Simulation summary

Compound; Space group; Case; Theory; Result
cubic GeMgNi2; No. 225; spin-orbit: if heavy; DFT-r2SCAN; "r2SCAN electron-phonon resistivity at room temperature in the lowest-resistivity direction, including any SOC correction 14.82 μΩ·cm; resistivity anisotropy ρ_max/ρ_min (r2SCAN, with any spin-orbit correction) 1.00; electrical resistivity due to phonon scattering at 77 K in the Ziman approximation, using r2SCAN with any correction for spin-orbit interaction 2.92 μΩ·cm; phonon-limited TCR at room temperature (r2SCAN, including any SOC correction) 0.348 % per K; τ_Drude (300 K, r2SCAN, SOC-corrected where applicable) 7.9 fs; unscreened free-carrier plasma energy (r2SCAN meta-GGA, any SOC correction included) 6.48 eV"
tetragonal Co2PSi3; No. 115; spin-orbit: if heavy; DFT-r2SCAN; "r2SCAN electron-phonon resistivity at room temperature in the lowest-resistivity direction, including any SOC correction 13.82 μΩ·cm; resistivity anisotropy ρ_max/ρ_min (r2SCAN, with any spin-orbit correction) 1.10; electrical resistivity due to phonon scattering at 77 K in the Ziman approximation, using r2SCAN with any correction for spin-orbit interaction 1.54 μΩ·cm; phonon-limited TCR at room temperature (r2SCAN, including any SOC correction) 0.404 % per K; τ_Drude (300 K, r2SCAN, SOC-corrected where applicable) 12.5 fs; unscreened free-carrier plasma energy (r2SCAN meta-GGA, any SOC correction included) 5.24 eV"
tetragonal Co2ScSi2; No. 139; spin-orbit: if heavy; DFT-r2SCAN; "r2SCAN electron-phonon resistivity at room temperature in the lowest-resistivity direction, including any SOC correction 9.02 μΩ·cm; resistivity anisotropy ρ_max/ρ_min (r2SCAN, with any spin-orbit correction) 2.08; electrical resistivity due to phonon scattering at 77 K in the Ziman approximation, using r2SCAN with any correction for spin-orbit interaction 1.38 μΩ·cm; phonon-limited TCR at room temperature (r2SCAN, including any SOC correction) 0.402 % per K; τ_Drude (300 K, r2SCAN, SOC-corrected where applicable) 20.6 fs; unscreened free-carrier plasma energy (r2SCAN meta-GGA, any SOC correction included) 4.15 eV"
Sc2Si2Se; P-6m2; spin-orbit: if heavy; DFT-r2SCAN; "r2SCAN electron-phonon resistivity at room temperature in the lowest-resistivity direction, including any SOC correction 14.16 μΩ·cm; resistivity anisotropy ρ_max/ρ_min (r2SCAN, with any spin-orbit correction) 7.92; phonon-limited electrical resistivity at 77 K from the Ziman formula 2.27 μΩ·cm; phonon-limited TCR at room temperature (r2SCAN, including any SOC correction) 0.399 % per K; τ_Drude (300 K, r2SCAN, SOC-corrected where applicable) 17.3 fs; unscreened free-carrier plasma energy (r2SCAN meta-GGA, any SOC correction included) 3.77 eV"
cubic AgCa8Pd7; No. 221; spin-orbit: if heavy; DFT-r2SCAN; "r2SCAN electron-phonon resistivity at room temperature in the lowest-resistivity direction, including any SOC correction 10.89 μΩ·cm; resistivity anisotropy ρ_max/ρ_min (r2SCAN, with any spin-orbit correction) 1.00; electrical resistivity due to phonon scattering at 77 K in the Ziman approximation, using r2SCAN with any correction for spin-orbit interaction 2.31 μΩ·cm; phonon-limited TCR at room temperature (r2SCAN, including any SOC correction) 0.345 % per K; τ_Drude (300 K, r2SCAN, SOC-corrected where applicable) 24.8 fs; unscreened free-carrier plasma energy (r2SCAN meta-GGA, any SOC correction included) 4.26 eV"
fluorite-type CoSi2; -; spin-orbit: if heavy; DFT-r2SCAN; "r2SCAN electron-phonon resistivity at room temperature in the lowest-resistivity direction, including any SOC correction 9.01 μΩ·cm; resistivity anisotropy ρ_max/ρ_min (r2SCAN, with any spin-orbit correction) 1.00; electrical resistivity due to phonon scattering at 77 K in the Ziman approximation, using r2SCAN with any correction for spin-orbit interaction 0.74 μΩ·cm; phonon-limited TCR at room temperature (r2SCAN, including any SOC correction) 0.419 % per K; τ_Drude (300 K, r2SCAN, SOC-corrected where applicable) 12.6 fs; unscreened free-carrier plasma energy (r2SCAN meta-GGA, any SOC correction included) 6.55 eV"
hexagonal NZr; No. 194; spin-orbit: if heavy; DFT-r2SCAN; "r2SCAN electron-phonon resistivity at room temperature in the lowest-resistivity direction, including any SOC correction 18.29 μΩ·cm; resistivity anisotropy ρ_max/ρ_min (r2SCAN, with any spin-orbit correction) 2.64; phonon-limited electrical resistivity at 77 K from the Ziman formula 2.13 μΩ·cm; phonon-limited TCR at room temperature (r2SCAN, including any SOC correction) 0.458 % per K; τ_Drude (300 K, r2SCAN, SOC-corrected where applicable) 29.0 fs; unscreened free-carrier plasma energy (r2SCAN meta-GGA, any SOC correction included) 2.32 eV"
TiMo7; P4/mmm; spin-orbit: if heavy; DFT-r2SCAN; "r2SCAN electron-phonon resistivity at room temperature in the lowest-resistivity direction, including any SOC correction 6.46 μΩ·cm; resistivity anisotropy ρ_max/ρ_min (r2SCAN, with any spin-orbit correction) 1.05; phonon-limited electrical resistivity at 77 K from the Ziman formula 0.65 μΩ·cm; phonon-limited TCR at room temperature (r2SCAN, including any SOC correction) 0.388 % per K; τ_Drude (300 K, r2SCAN, SOC-corrected where applicable) 16.3 fs; unscreened free-carrier plasma energy (r2SCAN meta-GGA, any SOC correction included) 6.76 eV"
Nb5TcNi2B6; Amm2; spin-orbit: if heavy; DFT-r2SCAN; "r2SCAN electron-phonon resistivity at room temperature in the lowest-resistivity direction, including any SOC correction 24.33 μΩ·cm; resistivity anisotropy ρ_max/ρ_min (r2SCAN, with any spin-orbit correction) 1.83; electrical resistivity due to phonon scattering at 77 K in the Ziman approximation, using r2SCAN with any correction for spin-orbit interaction 3.17 μΩ·cm; phonon-limited temperature coefficient of resistivity α (300 K) 0.424 % per K; τ_Drude (300 K, r2SCAN, SOC-corrected where applicable) 14.4 fs; unscreened free-carrier plasma energy (r2SCAN meta-GGA, any SOC correction included) 3.24 eV"
hexagonal B6ScTi2; No. 191; spin-orbit: if heavy; DFT-r2SCAN; "r2SCAN electron-phonon resistivity at room temperature in the lowest-resistivity direction, including any SOC correction 6.29 μΩ·cm; resistivity anisotropy ρ_max/ρ_min (r2SCAN, with any spin-orbit correction) 1.27; phonon-limited TCR at room temperature (r2SCAN, including any SOC correction) 0.546 % per K; τ_Drude (300 K, r2SCAN, SOC-corrected where applicable) 28.7 fs; unscreened free-carrier plasma energy (r2SCAN meta-GGA, any SOC correction included) 5.02 eV; ρ(300 K) for 8 nm × 8 nm wire (r2SCAN, SOC-corrected where applicable) 19.6 μΩ·cm"
cubic Pd6ScZr; No. 225; spin-orbit: if heavy; DFT-r2SCAN; "r2SCAN electron-phonon resistivity at room temperature in the lowest-resistivity direction, including any SOC correction 5.59 μΩ·cm; resistivity anisotropy ρ_max/ρ_min (r2SCAN, with any spin-orbit correction) 1.00; electrical resistivity due to phonon scattering at 77 K in the Ziman approximation, using r2SCAN with any correction for spin-orbit interaction 0.79 μΩ·cm; phonon-limited TCR at room temperature (r2SCAN, including any SOC correction) 0.366 % per K; electron mean free time in the Drude model at room temperature 54.4 fs; unscreened plasma frequency ωp from the r²SCAN functional 4.01 eV"
monoclinic C7Y; No. 12; spin-orbit: if heavy; DFT-r2SCAN; "r2SCAN electron-phonon resistivity at room temperature in the lowest-resistivity direction, including any SOC correction 12.46 μΩ·cm; resistivity anisotropy ρ_max/ρ_min (r2SCAN, with any spin-orbit correction) 4.83; electrical resistivity due to phonon scattering at 77 K in the Ziman approximation, using r2SCAN with any correction for spin-orbit interaction 2.84 μΩ·cm; phonon-limited TCR at room temperature (r2SCAN, including any SOC correction) 0.428 % per K; τ_Drude (300 K, r2SCAN, SOC-corrected where applicable) 13.1 fs; unscreened plasma frequency ωp from the r²SCAN functional 4.40 eV"
ScTiB4; Pmma; spin-orbit: if heavy; DFT-r2SCAN; "r2SCAN electron-phonon resistivity at room temperature in the lowest-resistivity direction, including any SOC correction 7.85 μΩ·cm; resistivity anisotropy ρ_max/ρ_min (r2SCAN, with any spin-orbit correction) 1.38; electrical resistivity due to phonon scattering at 77 K in the Ziman approximation, using r2SCAN with any correction for spin-orbit interaction 0.25 μΩ·cm; phonon-limited TCR at room temperature (r2SCAN, including any SOC correction) 0.548 % per K; τ_Drude (300 K, r2SCAN, SOC-corrected where applicable) 24.4 fs; unscreened free-carrier plasma energy (r2SCAN meta-GGA, any SOC correction included) 4.61 eV"
rhombohedral In2NaSe2; No. 166; spin-orbit: if heavy; DFT-r2SCAN; "r2SCAN electron-phonon resistivity at room temperature in the lowest-resistivity direction, including any SOC correction 85.46 μΩ·cm; resistivity anisotropy ρ_max/ρ_min (r2SCAN, with any spin-orbit correction) 6.51; electrical resistivity due to phonon scattering at 77 K in the Ziman approximation, using r2SCAN with any correction for spin-orbit interaction 26.63 μΩ·cm; phonon-limited TCR at room temperature (r2SCAN, including any SOC correction) 0.341 % per K; electron mean free time in the Drude model at room temperature 6.6 fs; unscreened plasma frequency ωp from the r²SCAN functional 2.50 eV"
cubic MgP4Zr3; No. 221; spin-orbit: if heavy; DFT-r2SCAN; "r2SCAN electron-phonon resistivity at room temperature in the lowest-resistivity direction, including any SOC correction 29.91 μΩ·cm; resistivity anisotropy ρ_max/ρ_min (r2SCAN, with any spin-orbit correction) 1.00; phonon-limited electrical resistivity at 77 K from the Ziman formula 4.66 μΩ·cm; phonon-limited TCR at room temperature (r2SCAN, including any SOC correction) 0.365 % per K; τ_Drude (300 K, r2SCAN, SOC-corrected where applicable) 6.7 fs; unscreened free-carrier plasma energy (r2SCAN meta-GGA, any SOC correction included) 4.92 eV"
orthorhombic Al2Cu; No. 64; -; DFT-r2SCAN; r2SCAN electron-phonon resistivity at room temperature in the lowest-resistivity direction, including any SOC correction 8.77 μΩ·cm